Formula	Space group	System	Method	Calculated band gap [eV]
HfSSe	No. 156	applied [0001]–[1-100] shear of +1.5%	GW (G0W0 from LDA)	1.10